Compound & Symmetry & System & Theory & Remark & Result \\
\hline
AuY & #63 & - & r2SCAN & - & lattice constant a 3.741 Å; lattice constant b 10.97 Å; lattice constant c 4.637 Å; density 9.976 g/cm³; mean distance to the nearest neighbour 3.009 Å; shortest distance between two atoms 3.009 Å \\
Cl$_{2}$Rb (100) surface & #139 & 9.0 Å slab & LDA & - & electron affinity 3.79 eV \\
SnZnSe2 & P63mc & - & SevenNet-l3i5+D3(BJ) (machine-learned potential) & - & shear modulus (Hill average) 5.01 GPa; Young's modulus (Hill average) 14.12 GPa; elastic constant C11 50.80 GPa; elastic constant C12 25.32 GPa; elastic constant C13 28.91 GPa; elastic constant C33 24.35 GPa \\
A15 Nb3Sn & Pm-3n & Cu substituting for Nb, 1 in 24 & vdW-DF & doubtful: it includes the strain energy of another functional's geometry & substitution energy 0.51 eV \\
AgCuHgSe$_{4}$Si & #82 & substitutional Ga on the Hg site (GaHg), 1 of 4 replaced & r2SCAN & - & substitution energy 0.01 eV \\
Y2Co3Ge & R-3m & neutral Co-on-Y antisite, 24-atom cell & PBEsol+DMFT & - & largest lasting moment of a d shell in the paramagnet 0.963 μB; largest instantaneous moment of a d shell 1.657 μB \\
Ag$_{3}$NbSe$_{2}$Te$_{2}$ & #35 & neutral antisite Ag on the Nb sublattice (AgNb), 32-atom host supercell & WC & doubtful: the moment doesn't fit the electron count, so bands are partly filled on this k-mesh & net spin moment of the cell 2.302 μB; largest spin moment on one atom 0.388 μB \\
B$_{5}$CSi$_{4}$Ti$_{10}$ & #6 & - & r2SCAN & - & density 4.106 g/cm³; mean distance to the nearest neighbour 2.275 Å; lattice constant a 5.461 Å; lattice constant b 3.133 Å; lattice constant c 15.64 Å; β of the conventional cell 96.77 ° \\
TaW$_{3}$ & #123 & substitutional Mo on the W site (MoW) (next to 8 W), 1 of 24 replaced & MACE-MPA-0 (machine-learned potential) & - & substitution energy 0.00 eV \\
Cu$_{2}$ZnZr (110) surface & #225 & 8.7 Å slab & r2SCAN & - & mean distance to the nearest neighbour 2.586 Å; distance between the film's outermost nuclei 6.844 Å; shortest distance between two atoms 2.529 Å \\
Al$_{2}$BaMgSi (100) surface & #44 & 9.0 Å slab & HISS & doubtful: it includes the strain energy of another functional's geometry & surface energy 0.72 J/m² \\
AsPt$_{4}$S$_{6}$Se$_{5}$Zr$_{2}$ & #8 & long dopant–dopant distance & HSE06+D3(BJ) & doubtful: it includes the strain energy of another functional's geometry & interaction energy of the pair (negative for attraction) 1.769 eV \\